Calculations on the bimolecular oxidative-addition reaction between RuCl4(g) and NH3(g) producing RuH(NH2)Cl4(g) with ωB97X-D3(BJ) (remark: spin-contaminated; a species has a lower, rearranged form; a species is a high-lying triplet, not what would really form) yield a N-H distance (broken bond, in the product) of 3.43 Å, a N-H Mayer bond order (broken bond, in the product) of 0.04, a Ru-N distance (new bond in the product) of 2.03 Å, a Ru-N Mayer bond order (new bond in the product) of 0.79, a Ru-H distance (new bond in the product) of 1.56 Å and a Ru-H Mayer bond order (new bond in the product) of 0.84.
Calculations on gaseous CoF2(NH2) (name: amidodifluorocobalt) with PBE0-D3(BJ)//ωB97X-D3(BJ) yield an electronic energy of the triplet relative to the quintet of 0.51 eV.
With PBEsol, we obtain for copper atoms randomly occupying aluminum lattice sites in copper dialuminide (space group I4/mcm) (c = 11.9/100 per lattice site, or 18% relative to Al sites only) (remark: the lattice partly rebuilt itself on relaxing; a cell changed shape, which a film might not allow) a shortest distance from Cu to the nearest Cu of 2.28 Å, a shortest distance from Cu to the nearest Al of 2.36 Å and a shortest distance from Al to the nearest Al of 2.57 Å.
With RPBE//r2SCAN+rVV10, we obtain for the reaction N-H* + Hf(NEtMe)4 → N-Hf(NEtMe)3* + HNEtMe (first ligand exchange) on β-Si3N4(0001) with 6.0 NH2 and 6.0 NH per nm² (1.50 nm² cell) (remark: r2SCAN+rVV10 missed its lab check on barriers) an activation barrier (from the adsorbed state) of 1.76 eV, a transition-state energy (relative to the separated reactants) of 2.40 eV and a reverse barrier (from the adsorbed products) of 0.27 eV.
With harmonic transition-state theory on rev-vdW-DF2, we obtain for the bond scission of adsorbed SiH3 that gives SiH2* and H* on tungsten (110) (remark: this method missed its lab check on barriers) a log10 of the backward rate constant in s⁻¹ (300 °C, per site at unit coverages) of 8.9.
Calculations on an O atom (bonded to 1 In, 1 Ga and 1 Zn; 3.94 Å from the defect) at an O vacancy holding two H (charge 0; as two H on metals; the missing O was bonded to 2 In and 1 Ga; nearest metals In at 2.0 Å, Ga at 2.0 Å, In at 2.9 Å, Ga at 3.6 Å and Ga at 3.9 Å) in InGaZnO4 in the amorphous phase with LAK on r2SCAN geometries (remark: such values missed their lab check; a learned potential made the glass; includes a lasting rearrangement of the glass) yield a quadrupole coupling C_Q of ¹⁷O of 4.28 MHz.
Calculations on aniline adsorbed on aminated monoclinic HfO2(001), with 3.8 bridging NH2 and 3.8 bridging OH per nm² (1.06 nm² cell) with rev-vdW-DF2//r2SCAN+rVV10 (remark: not checked against measurements; the slab has a lower form) yield a molecular adsorption energy (negative if bound) of -0.82 eV.
Calculations on an ethylcyclopentadienyl (EtCp) adlayer on Rh(211) (in-plane cell area 1.78 nm²) with r2SCAN+rVV10//rev-vdW-DF2 (remark: not checked against measurements; a forced packing, past saturation; the slab's lower magnetic state isn't used) yield a mean formation energy per adsorbate (3.9 per nm², against CH4(g) and H2(g)) of 6.49 eV.
Calculations on Co interstitial in a-CaMgSi2O6 (charge +1 e, most stable site in each amorphous cell, cell-averaged) with r2SCAN (remark: this method missed its lab check; a learned potential made the glass) yield a distance from Co to its nearest atom of 1.94 Å.
Calculations on H-adsorbed Ni(111) (θ = 4.8 H/nm², initially adsorbate-free surface) (surface area of 0.62 nm² per cell) with r2SCAN+rVV10 yield a mean Bader charge before the modification (surface Ni bonded to 1 H of the added atoms) of -0.04 e, a mean Bader charge after the modification (surface Ni bonded to 1 H of the added atoms) of 0.05 e, a mean length of the intact back bonds to Ni before the modification (surface Ni bonded to 1 H of the added atoms) of 2.446 Å and a mean length of the intact back bonds to Ni after the modification (surface Ni bonded to 1 H of the added atoms) of 2.449 Å.
Calculations on Pca2_1 ZrO2:(Y,Si) with 6.25% Y and 3.12% Si on the cation sublattice and 1.56% charge-compensating V_O on the O sublattice (stress-free, one Zr29Y2SiO63 SQS, homogeneous ferroelectric reversal, oxygen shifting across the cation planes via the Pbcm phase) with r2SCAN+rVV10 yield a mean travel of the anions relative to the cations of 0.771 Å and an effective charge of an anion over its travel of -2.01 e.
With HSE06 on r2SCAN+rVV10 geometries, we obtain for wz-GaN with a cation-site Sc concentration of 66.7% (fully relaxed, one Sc32Ga16N48 SQS, uniform switching through the layered hexagonal (P6_3/mmc) structure) a theoretical band gap (at the transition state) of 2.2 eV.